Simulation summary

DFT-PBEsol run on Co7BeSi3 (space group R3m) finished: bulk modulus = 243 GPa
DFT-r2SCAN run on Tm2S3 (space group P63/mcm) finished: bulk modulus = 25 GPa
r2SCAN+rVV10 run on Ca1 O1 Te3 Y2 (space group Imm2, no. 44) finished: bulk modulus = 44 GPa
DFT-r2SCAN run on Co1 Ga4 Ru3 (space group P4/mmm, no. 123) finished: bulk modulus = 207 GPa
DFT-r2SCAN run on B4 Re1 Ta1 (space group Pmma, no. 51) finished: bulk modulus = 307 GPa
DFT-r2SCAN run on Ge1 Mn3 Nb3 Si1 Zn1 (space group P-6, no. 174) finished: bulk modulus = 146 GPa
r2SCAN+U run on Mg1 O6 W2 (space group Pmn21, no. 31) finished: bulk modulus = 141 GPa
r2SCAN+U run on Fe2 Ga1 O4 (space group P41, no. 76) finished: bulk modulus = 195 GPa
r2SCAN+rVV10 run on Ba1 Sn1 Te6 Tl8 (space group I4/m, no. 87) finished: bulk modulus = 26 GPa
DFT-r2SCAN run on Co1 Mg3 Mn1 Ni1 (space group F-43m, no. 216) finished: bulk modulus = 67 GPa
DFT-r2SCAN run on Co2 Cu1 H1 K2 S4 (space group Aem2, no. 39) finished: bulk modulus = 33 GPa
DFT-r2SCAN run on AlNb2O6 (space group P42/mnm) finished: bulk modulus = 248 GPa
r2SCAN+U run on Fe2WO6 (space group R3m) finished: bulk modulus = 99 GPa
DFT-PBEsol run on ScAuSn4 (space group R3m) finished: bulk modulus = 58 GPa
DFT-r2SCAN run on Au1 Fe1 Pd6 (space group Fm-3m, no. 225) finished: bulk modulus = 183 GPa
r2SCAN+rVV10 run on Ga1 Na1 Sn1 (space group P63mc, no. 186) finished: bulk modulus = 44 GPa
r2SCAN+U run on Al2 B1 Mo1 O6 (space group Pnma, no. 62) finished: bulk modulus = 217 GPa
r2SCAN+U run on Ca1 Mn1 O5 Si1 (space group C2/c, no. 15) finished: bulk modulus = 147 GPa
DFT-r2SCAN run on Al7 Co2 Fe5 (space group P2/m, no. 10) finished: bulk modulus = 147 GPa
DFT-r2SCAN run on C4 Mn4 Th1 (space group I4/m, no. 87) finished: bulk modulus = 170 GPa
DFT-PBEsol run on K1 Nb2 O9 Ru1 Sr2 (space group P2/m, no. 10) finished: bulk modulus = 188 GPa
r2SCAN+U run on Cs23 O35 Ti12 (space group P1, no. 1) finished: bulk modulus = 28 GPa
DFT-r2SCAN run on O6 Tc1 Te2 (space group P4bm, no. 100) finished: bulk modulus = 65 GPa
DFT-r2SCAN run on HgCl (space group I4/mmm) finished: bulk modulus = 20 GPa [experimental value: bulk modulus 20.08 GPa (tetragonal, 298 K, isothermal, Hill average of single-crystal constants, pulse ultrasonic elastic constants)]